a shorted PbZr0.5Ti0.5O3-based FeCAP (P4mm phase, (001) orientation) with Al(001) electrodes (16 cation planes thick, ending in (Zr,Ti)O2 below and PbO above, ordered alloy, fcc Al strained to fit the film, abrupt single-domain model, polarized away from the top interface, planes counted from the interface that the polarization points away from) was studied in r2SCAN+rVV10 (remark: not checked against measurements), where its layer-resolved density of states at EF for cation layer 1 equals 0.035 per eV per cation, its layer-resolved density of states at EF for cation layer 2 equals 0.0053 per eV per cation, its layer-resolved density of states at EF for cation layer 3 equals 0.00042 per eV per cation, its layer-resolved density of states at EF for cation layer 4 equals 0.00014 per eV per cation, its layer-resolved density of states at EF for cation layer 5 equals 1e-05 per eV per cation and its layer-resolved density of states at EF for cation layer 6 equals 5.3e-06 per eV per cation. The ligand transfer F* + Hacac → acac* + HF, which hands acac to a top In atom (originally bonded to 3 O and 3 F) on fluorinated bixbyite In2O3(111), with 3.4 F per nm² (1.78 nm² cell) was studied in HSE06-D3(BJ)//r2SCAN+rVV10 (remark: r2SCAN+rVV10 missed its lab check on barriers; a barrierless path may exist; no saddle was found; the barrier may be largely the molecule's release from another site; the ligand ends on another atom; the reagent may bind far more strongly at the surface's O), where its Ea from the adsorbed state equals 0.53 eV. A Co substitutional on In in ZnInGaO4 [#160] (ordered model, q = +1, S = 1/2) was studied in r2SCAN, where its distance between Co and its 3 nearest O neighbours equals 1.94 Å, its force constant k of the Co–O stretch (3 nearest O atoms) equals 3.8 eV/Å², its distance from Co to each of its 4th through 6th closest O neighbors equals 1.96 Å and its bond-stretching force constant k between Co and its 4th through 6th closest O atoms equals 3.6 eV/Å². Within HSE06, H at an interstitial site complexed with a B substitutional in diamond (C) (spin-polarized, total moment 1 μB at charge state -1 and 0 μB at charge state -2) (remark: the pair isn't bound at some charges; such barriers missed their lab check, and real ones can be far lower) is found to have a classical electron-capture energy barrier from the crossing of the configuration-coordinate curves, initial charge -1 of 0.02 eV and a Marcus-theory energy barrier to electron capture, initial charge -1 of 0.02 eV. Within r2SCAN molecular dynamics, the recoil ejection of O from the surface of initially bare cubic TaN(100), then modified (added O: 7.8 per nm²) (0.77 nm² slab at 0 K, outermost O launched along the outward normal, 2 bonds to substrate Ta) (remark: not checked against measurements; r2SCAN probably overstates the slab's magnetism; from the kinematics of one elastic head-on hit from behind, so not a sputtering threshold) is found to have a minimum incident He ion energy to reach the recoil threshold of 16.5 eV, a minimum incident Ne ion energy to reach the recoil threshold of 10.7 eV, a minimum incident Ar ion energy to reach the recoil threshold of 12.9 eV, a minimum incident Kr ion energy to reach the recoil threshold of 19.6 eV, a minimum incident Xe ion energy to reach the recoil threshold of 27.2 eV and a minimum incident electron energy to transfer the threshold recoil energy of 71.9 keV. Within r2SCAN+rVV10, a free-standing (-111) film of 6 cation layers cut from monoclinic (P21/c) HfO2 (with 2 H2O taken up on each face, doped with 2 Al for Hf and 1 O vacancy per 44 Å² cell, dopants in the second cation layer) (remark: not checked against measurements) is found to have a ⟨ECoN⟩ of Al of 5.4, an average Al bond length of 1.893 Å, a mean Bader charge qB of aluminum of 2.52 e, an Al–Al NN distance of 3.21 Å, a closest Al-to-O-vacancy distance of 2.36 Å and a mean change of the bond vectors well away from the dopants of 0.06 Å. the gas-phase dissociation IrCp(CO)(thf)⁻ (in loosely held pieces) → Ir(CO)(thf) + Cp⁻ (thf: tetrahydrofuran) was studied in ωB97M-V//ωB97X-D3(BJ) (remark: not checked against measurements), where its dissociation energy D_0 equals 1.88 eV. polar orthorhombic (Pca21) HfO2 with La on 6.25% of the cation sites and compensating vacancies on 1.56% of the O sites, with the dopants filling adjacent cation planes in turn, normal to the polar phase's b axis (stress-free, Hf30La2O63 cell, single domain, axis 1 the long one and 3 along the polarization as counted from fluorite) was studied in r2SCAN (remark: not checked against measurements), where its piezoelectric coefficient d33 equals -2.2 pm/V, its piezoelectric coefficient d31 equals -5.5 pm/V, its piezoelectric coefficient d32 equals -1.5 pm/V, its piezoelectric coefficient d15 equals -6.2 pm/V, its piezoelectric coefficient d24 equals 5.8 pm/V and its effective piezoelectric coefficient d33,f of a clamped film along c equals -4.11 pm/V. solid Ir(cod)(C5H5) (molecular solid in P21/c, primitive cell of 4 formula units, assumed to pack like the corresponding cobalt compound) was studied in r2SCAN-D4//rev-vdW-DF2 (remark: the same calculation in rev-vdW-DF2 missed its lab check on differences between like compounds; melting and decomposition are ignored; this method overstates metal-organics' vapor pressures, on average over tenfold), where its log10(p_vap/Pa) at 25 °C equals -0.3, its log10(p_vap/Pa) at 50 °C equals 0.9, its log10(p_vap/Pa) at 100 °C equals 2.9, its log10(p_vap/Pa) at 150 °C equals 4.4 and its temperature giving 1 Torr saturation vapor pressure over the solid equals 352 K. Within PBE0-D3(BJ)/SMD//B3LYP-D4 with no outer waters, ligand substitution in water (C5H7NO4²⁻ + [Ga(H2O)6]³⁺ ⇌ [Ga(C5H7NO4)(H2O)3]⁺ + 3 H2O) (ligand, in any protonation state: L-glutamate) (remark: the same calculation in ωB97M-V/SMD missed its lab check; the method's mean absolute error on like measurements is 10.0 log units) is found to have a lg K for complex formation at 25 °C of 32.9. Within a mean-field microkinetic model on rev-vdW-DF2 (worse than guessing on published processes), thermal ALD of RuAl on Al-terminated RuAl(100) from Ru(EtCp)2, then Al(CH3CH(CH2)CH3)3 (doses: 10 Pa for 2 s then 100 Pa for 10 s, with 5 s purges) (remark: this model missed its lab check; depends on steps whose barriers are unknown; the model has no sink for the precursor's carbon, so any that stays limits growth; the cycles deposit an excess of the co-reactant's metal; the co-reactant alone keeps depositing its own metal) is found to have a net areal density of Ru atoms added per cycle at 400 °C of 0.00 atoms/nm². Within r2SCAN+rVV10//rev-vdW-DF2, NiCl2* dissociation to NiCl* and Cl* on the Al/Ni-terminated NiAl(110) surface at a preadsorbed Al coverage of 12.8 nm⁻² (A = 0.94 nm²) (remark: the same calculation in rev-vdW-DF2 missed its lab check on clean surfaces' barriers; the surface itself rearranges) is found to have an Ea of the reverse step, with the products adsorbed apart as the reference of 0.44 eV. Within r2SCAN-D4//ωB97X-D3(BJ), the gas-phase dissociative electron attachment e⁻ + Nb(tBu)Cl4 → NbCl4 + tBu⁻ (remark: not checked against measurements) is found to have a thermodynamic threshold energy at 0 K of 1.35 eV. A Sc substitutional on Hf complexed with a C substitutional on O in monoclinic HfO2 (charge 0, spin 1/2, on the O site with 3 Hf at a mean 2.08 Å, about C1 symmetry, nucleus: C with 1 O at 1.39 Å, 2 Hf at 2.25 to 2.49 Å and 1 Sc at 2.29 Å, part of the defect and with the most spin) was studied in HSE06, where its smallest-magnitude principal value of the ¹³C hyperfine tensor equals -1.14 MHz, its middle principal component of the carbon-13 HFC tensor (ordered by magnitude) equals 8.45 MHz, its ¹³C hyperfine principal value Azz (largest in magnitude) equals 183 MHz and its core contribution to A_iso(¹³C) equals -70.6 MHz. Within r2SCAN, substitutional Sb on the Zr site in amorphous Cu50Zr50 (site average) (remark: this method missed its lab check; a learned potential made the glass; only 1 site gave a value; sites were chosen for an easy hop of the host's atom) is found to have a Q − Q_self for the vacancy hop, with Zr as the self-diffusing atom (barrier difference less binding) of 0.03 eV. Within HSE06, a vacancy of Al in zinc-blende AlAs [F-43m] (net spin 3 μB at charge 0 and 2 μB at charge -1) (remark: the spin is unsure) is found to have a mass-weighted structural difference ΔQ = (Σ mi ΔR_i²)^½ between charge states 0 and -1 of 3.73 amu^½ Å and a maximum ionic displacement between the 0 and -1 charge states of 0.21 Å. V_O + H near the Al2O3/GaN(0001) interface (4.8 Å deep in a-Al2O3 on Ga-face GaN (0001), interface 1) was studied in r2SCAN (remark: one site in one model; includes a wider rearrangement of the stack; the defect moves or rebonds away from this site; a lower structure may be missing; the passivant doesn't stay bonded at the defect; not checked against measurements), where its EB for H relative to H_i 5.1 Å into a-Al2O3 (EF at GaN VBM, EB > 0 bound) equals -1.34 eV and its H dissociation energy to an interstitial site 5.1 Å into a-Al2O3, midgap EF of GaN (positive if bound) equals -1.34 eV. Within harmonic transition-state theory on optB88-vdW//rev-vdW-DF2, the reaction SiHCl3* → SiCl3* + H* on Si-terminated Mo3Si(110) precovered with 3.7 PF3 per nm² (1.35 nm² cell) (remark: the same calculation in rev-vdW-DF2 missed its lab check on clean surfaces' barriers; may be too fast, as any rise to the separated fragments isn't counted) is found to have a log10 k_fwd (s⁻¹) at 200 °C of 6.8, a log10 k_fwd (s⁻¹) at 300 °C of 7.7 and a log10 k_fwd (s⁻¹) at 400 °C of 8.3. a freestanding (101)-oriented monoclinic ZrO2 (P21/c) thin film with a thickness of 8 cation layers (adsorbate density 2 H2O/42 Å² on each face) was studied in LDA on r2SCAN+rVV10 geometries (remark: not checked against measurements; sensitive to the arrangement of H), where its unsigned vacuum potential jump ΔV_vac between opposite faces equals 0.00 eV. Within PBEsol ΔSCF on HSE06 geometries, a Si atom (bonded to 1 H at 1.43 Å and 3 O at 1.60 to 1.64 Å; bonded to the added H; 3.0 Å into the amorphous SiO2 from the interface) at interstitial H (charge -1; 2.5 Å into the amorphous SiO2 from the interface) in a stack of a-Hf0.5Zr0.5O2/a-SiO2 stack (remark: atoms' shifts narrowly missed their lab check; one small model of the interface; the frozen core made Si's shifts 12% too large in test molecules) is found to have a core-hole relaxation contribution to the Si 2p chemical shift vs. the defect-free a-SiO2 interior average of -0.17 eV. Within one-shot HSE06 on r2SCAN+rVV10 orbitals and geometries, a freestanding (111)-oriented monoclinic HfO2 (P21/c) thin film with a thickness of 6 cation layers (bare film, 1 Hf replaced by Si per 49 Å², dopants in the central layers) (remark: not checked against measurements; the k-mesh can miss a band edge) is found to have a higher of the two faces' vacuum levels minus the valence band edge energy of 7.91 eV, an IP (surface with the lower vacuum level) of 7.62 eV, a higher-vacuum-level-side electron affinity of 2.28 eV, an electron affinity of the surface with the lower vacuum level of 1.99 eV and a theoretical band gap (counting any surface states) of 5.63 eV. Within binary-encounter-Bethe (BEB) theory on G0W0 levels//ωB97X-D3(BJ), gaseous Sn(NCO)4 (name: tetrakis(isocyanato)tin) (remark: not checked against measurements) is found to have a total electron-impact ionization cross section at 12 eV of 0.0220 Å², a total electron-impact ionization cross section at 15 eV of 1.37 Å², a total electron-impact ionization cross section at 20 eV of 4.77 Å², a total electron-impact ionization cross section at 30 eV of 11.2 Å², a total electron-impact ionization cross section at 50 eV of 17.7 Å² and a total electron-impact ionization cross section at 70 eV of 19.8 Å². Intact adsorbed aniline on amorphous Si3N4 with 4.3 NH2 and 4.3 NH per nm² (coverage 0.86 per nm²) was studied in r2SCAN on r2SCAN+rVV10 geometries (remark: one small patch, and a learned potential made the glass; the surface is metastable, as it has a lower form), where its adsorbate-induced vacuum level shift relative to the adsorbate-free surface equals 0.49 eV. Al on Ga's site next to Ca on Ga's site in wurtzite GaN [P63mc] (charge 0, spin 1/2, about C1 symmetry) was studied in PBEsol on HSE06 geometries, where its total net spin on aluminum atoms equals 0.00 electrons, its total net spin on calcium atoms equals 0.03 electrons, its total net spin on gallium atoms equals 0.00 electrons and its total net spin on nitrogen atoms equals 0.97 electrons.